First-principles data

extra Rh atom in fluorosilicate glass (SiOF) with 7% F, for q = +1, averaged over cells with only the lowest-energy site of each counted | r2SCAN (remark: the glass is a bond-switching model) | net Bader charge of Rh: 0.76 e | N↑ − N↓: 2 μ_B
bare Rh(111) slab, surface Rh atom (bonded to 9 Rh, and to Br of the adsorbate; level with the adsorbate-free surface's top heavy atom; one of 8 alike) beside reacted SiBr4 (split into BrSi (on Rh) and 3 × Br (on Rh)), at a coverage of 1.01/nm² | r2SCAN on r2SCAN+rVV10 geometries (remark: other products may be lower) | Bader effective charge of rhodium in the ground state: 0.05 e | q_Bader(Rh) with the core hole (hole charge included): -0.08 e | spread of initial-state Rh 3d5/2 binding-energy shifts over like sites (maximum minus minimum): 0.13 eV
interstitial Rh in amorphous HfO2, for q = 0, averaged over cells with only the lowest-energy site of each counted | r2SCAN (remark: a learned potential made the glass) | net Bader charge of Rh: 0.17 e | N↑ − N↓: 1 μ_B
interstitial Rh in amorphous HfSiO4, for q = -1, averaged over cells with only the lowest-energy site of each counted | r2SCAN (remark: a learned potential made the glass) | net Bader charge of Rh: -0.25 e | N↑ − N↓: 0 μ_B
substitutional Rh on the Ru site in amorphous Ru70Ta30, unweighted average over sites | r2SCAN (remark: a learned potential made the glass) | net Bader charge of Rh: -0.65 e | V_Bader(Rh): 15.5 Å³ | magnetic moment on Rh: 0.0 μ_B | nearest-neighbor distance of Rh: 2.52 Å
one extra Rh atom in organosilicate glass (SiCOH) with a 1:1 methyl:Si ratio, for q = +2, averaged over cells with only the lowest-energy site of each counted | r2SCAN (remark: the glass is a bond-switching model) | net Bader charge of Rh: 1.10 e | N↑ − N↓: 1 μ_B
interstitial Rh in amorphous Si3N4, q = 0 e, averaged over the simulation cells | r2SCAN (remark: a learned potential made the glass; the guest binds to a flaw of the glass in some cells) | q_Bader(Rh) at the starting point of migration: -0.14 e | total magnetic moment in the initial state of migration: 1 μ_B | Rh nearest-neighbor distance before migration: 2.10 Å | network deformation energy of the glass in the initial configuration of the diffusion hop: 2.46 eV
single Rh atom inserted into an amorphous SiCN:H network with 39 at.% H, q = 0 e, averaged over the simulation cells | r2SCAN (remark: the glass is a bond-switching model) | Bader charge of Rh at the transition state of migration: -0.17 e | total spin magnetic moment at the top of the migration barrier: 1 μ_B | nearest-neighbour distance of Rh at the migration saddle point: 1.82 Å | strain energy of the amorphous host at the migration saddle point: 1.52 eV
interstitial Rh in amorphous SiO2, q = +1 e, averaged over the simulation cells | r2SCAN (remark: a learned potential made the glass) | q_Bader(Rh) at the starting point of migration: 0.74 e | total magnetic moment in the initial state of migration: 2 μ_B | Rh nearest-neighbor distance before migration: 2.30 Å | network deformation energy of the glass in the initial configuration of the diffusion hop: 0.42 eV
substitutional Rh on the Ti site in amorphous TiSi, unweighted average over sites | r2SCAN (remark: a learned potential made the glass) | net Bader charge of Rh: -1.12 e | V_Bader(Rh): 19.0 Å³ | magnetic moment on Rh: 0.0 μ_B | nearest-neighbor distance of Rh: 2.38 Å
an extra Rh atom in amorphous W36Si14N50, relaxed from the largest voids, mean over sites | r2SCAN (remark: a learned potential made the glass) | atoms-in-molecules (AIM) charge on Rh at the saddle of the easiest diffusion jump: 0.01 e | QTAIM atomic volume of Rh at the saddle point of the hop with the smallest migration barrier: 18.5 Å³ | magnetic moment of Rh at the easiest hop's saddle: 0.1 μ_B | shortest interatomic distance to Rh at the saddle point of the minimum-barrier jump: 2.07 Å
one Rh atom on suspended single-layer 1H-MoS2 with a vacancy cluster of one Mo plus its six nearest-neighbour S atoms, in its adsorbed configuration | r2SCAN+rVV10 | net Bader charge of Rh: -0.54 e | Hirshfeld spin population of Rh, N↑ − N↓: 0.05 μ_B | N↑ − N↓: 1 μ_B | distance of closest approach between Rh and Mo atoms: 2.43 Å
one Rh atom on defect-free freestanding single-layer 1T-PtSe2, in its adsorbed configuration | r2SCAN+rVV10 | net Bader charge of Rh: 0.18 e | Hirshfeld spin population of Rh, N↑ − N↓: 0.78 μ_B | N↑ − N↓: 1 μ_B | distance of closest approach between Rh and Se atoms: 2.42 Å | distance of closest approach between Rh and Pt atoms: 2.75 Å
lone rhodium (Rh) atom on free-standing monolayer hexagonal BN with a single B vacancy whose 3 surrounding atoms are O-substituted, in its adsorbed configuration | r2SCAN+rVV10 | net Bader charge of Rh: 0.20 e | Hirshfeld spin population of Rh, N↑ − N↓: 0.99 μ_B | N↑ − N↓: 1 μ_B | distance of closest approach between Rh and O atoms: 2.11 Å | distance of closest approach between Rh and B atoms: 2.25 Å
one Rh atom on free-standing monolayer 1H-WS2 with two neighbouring S vacancies in the upper face, where it lands from above | r2SCAN+rVV10 | net Bader charge of Rh: -0.16 e | Hirshfeld spin population of Rh, N↑ − N↓: 0.75 μ_B | N↑ − N↓: 1 μ_B | distance of closest approach between Rh and W atoms: 2.51 Å
interstitial Rh in amorphous Ti35Al15N50, optimized from starting points in the largest free-volume pockets, avg. over sites | r2SCAN (remark: a learned potential made the glass) | q_Bader(Rh) at the energy minimum: -0.43 e | volume of the Bader basin of Rh at its resting site: 19.2 Å³ | m_Rh at the local minimum: 0.0 μ_B | equilibrium distance between Rh and the closest atom: 2.05 Å
substitutional Rh on the Pd site in amorphous Pd80Si20, unweighted average over sites | r2SCAN (remark: a learned potential made the glass) | net Bader charge of Rh: -0.43 e | V_Bader(Rh): 16.2 Å³ | magnetic moment on Rh: 0.0 μ_B | nearest-neighbor distance of Rh: 2.32 Å
single Rh atom on freestanding 1H-NbS2 monolayer with an S divacancy formed by removing the top and bottom S atoms of one column, in its adsorbed configuration | rev-vdW-DF2 | net Bader charge of Rh: -0.67 e | Hirshfeld spin population of Rh, N↑ − N↓: 0.00 μ_B | N↑ − N↓: 0 μ_B | distance of closest approach between Rh and Nb atoms: 2.45 Å
interstitial Rh in amorphous W39Si23N38, optimized from starting points in the largest free-volume pockets, avg. over sites | r2SCAN (remark: a learned potential made the glass) | atoms-in-molecules (AIM) charge on Rh at the saddle of the easiest diffusion jump: -0.30 e | QTAIM atomic volume of Rh at the saddle point of the hop with the smallest migration barrier: 18.8 Å³ | magnetic moment of Rh at the easiest hop's saddle: 0.1 μ_B | shortest interatomic distance to Rh at the saddle point of the minimum-barrier jump: 2.11 Å
TiSi2 (titanium disilicide) (Fddd), Rh-for-Si substitution | r2SCAN | Rh Bader charge: -1.02 e | magnetic moment on the Rh atom: 0.0 μ_B | defect relaxation volume: 3.9 Å³ | shortest rhodium-silicon distance: 2.51 Å | shortest rhodium-titanium distance: 2.61 Å